Calculated properties

We ran r2SCAN molecular dynamics on one impact of a neutral 25 eV Ar atom on hydroxylated m-HfO2 (-111) bearing 2.3 on-top and 2.3 bridge-bonded OH/nm², after replacement of OH by Cl at 4.6/nm² (incident at 90° to the surface plane, undeflected path 0.71 Å from Cl and 0.86 Å from Hf, respectively 1.5 Å above and 0.8 Å below the highest host atom, depth positive below that atom, target temperature 0 K) (remark: one trajectory, not a mean) and found that its instantaneous penetration depth of the projectile at 38.7 fs is -2.13 Å, its instantaneous penetration depth of the projectile at 50.7 fs is -1.79 Å, its instantaneous penetration depth of the projectile at 78.4 fs is -1.47 Å, its instantaneous penetration depth of the projectile at 107.6 fs is -1.90 Å, its instantaneous penetration depth of the projectile at 151.7 fs is -3.36 Å and its instantaneous penetration depth of the projectile at 179.3 fs is -4.35 Å.
When one impact of a neutral 25 eV Br atom on a-Si3N4 with F and NH after structural rearrangement (0° incidence (along the normal), aimed 0.1 Å from the top Si atom, passing an F 0.6 Å above the top at 0.69 Å and an Si 0.8 Å below the top at 0.10 Å, slab temperature 0 K, depths from the uppermost host atom, positive into the slab) is calculated with r2SCAN molecular dynamics (remark: one trajectory, not a mean; a learned potential made the glass), the instantaneous penetration depth of the projectile at 46.8 fs is -0.89 Å, the instantaneous penetration depth of the projectile at 62.8 fs is -0.28 Å, the instantaneous penetration depth of the projectile at 103.3 fs is 0.13 Å, the instantaneous penetration depth of the projectile at 144.4 fs is 0.01 Å, the instantaneous penetration depth of the projectile at 185.3 fs is -0.38 Å and the instantaneous penetration depth of the projectile at 225.3 fs is -0.82 Å.